Calculated properties

With EAM (force field), we obtain for Ag2CuAl (#123) an elastic stiffness constant C44 of 56.27 GPa, a Poisson's ratio (Voigt–Reuss–Hill average) of 0.351, an aggregate compressional wave velocity V_P of 4.687 km s⁻¹, a polycrystalline shear wave velocity of 2.244 km s⁻¹ and a Debye temperature derived from elastic moduli of 299.5 K.

With r2SCAN, we obtain for HfPdCuIn (#216) an elastic stiffness constant C44 of 78.38 GPa, a Poisson's ratio (Voigt–Reuss–Hill average) of 0.368, an aggregate compressional wave velocity V_P of 4.286 km s⁻¹, a polycrystalline shear wave velocity of 1.960 km s⁻¹ and a Debye temperature derived from elastic moduli of 256.7 K.

With PBEsol, we obtain for Y3O2 (R-3m) (on the lattice of Y3N2) an elastic stiffness constant C44 of 34.84 GPa, a Poisson's ratio (Voigt–Reuss–Hill average) of 0.271, an aggregate compressional wave velocity V_P of 5.103 km s⁻¹, a polycrystalline shear wave velocity of 2.861 km s⁻¹ and a Debye temperature derived from elastic moduli of 361.7 K.

Calculations on B2 CdLa with r2SCAN yield an elastic stiffness constant C44 of 32.39 GPa, a Poisson's ratio (Voigt–Reuss–Hill average) of 0.317, an aggregate compressional wave velocity V_P of 3.238 km s⁻¹, a polycrystalline shear wave velocity of 1.676 km s⁻¹ and a Debye temperature derived from elastic moduli of 179.0 K.

Calculations on MnWB (#127) with r2SCAN (remark: doubtful) yield an elastic stiffness constant C44 of 152.7 GPa, a largest atomic spin magnetic moment of 2.137 μ_B, a Poisson's ratio (Voigt–Reuss–Hill average) of 0.237, an aggregate compressional wave velocity V_P of 6.010 km s⁻¹, a polycrystalline shear wave velocity of 3.529 km s⁻¹ and a Debye temperature derived from elastic moduli of 526.1 K.

Calculations on Mg2CuAlTe4 (#121) with MACE-MPA-0 (machine-learned potential) yield an elastic stiffness constant C44 of 21.51 GPa, a Poisson's ratio (Voigt–Reuss–Hill average) of 0.338, an aggregate compressional wave velocity V_P of 3.855 km s⁻¹, a polycrystalline shear wave velocity of 1.905 km s⁻¹ and a Debye temperature derived from elastic moduli of 202.1 K.

With PET-OMAD-S (machine-learned potential), we obtain for Au4Ga3Bi3 (P3m1) (on the lattice of Au4Ga3Sb3) an elastic stiffness constant C44 of 4.47 GPa, a Poisson's ratio (Voigt–Reuss–Hill average) of 0.460, an aggregate compressional wave velocity V_P of 3.046 km s⁻¹, a polycrystalline shear wave velocity of 0.827 km s⁻¹ and a Debye temperature derived from elastic moduli of 100.9 K.

With PET-OMat-S (machine-learned potential), we obtain for Ti2Te (#194) an elastic stiffness constant C44 of 66.35 GPa, a Poisson's ratio (Voigt–Reuss–Hill average) of 0.263, an aggregate compressional wave velocity V_P of 4.994 km s⁻¹, a polycrystalline shear wave velocity of 2.833 km s⁻¹ and a Debye temperature derived from elastic moduli of 344.0 K.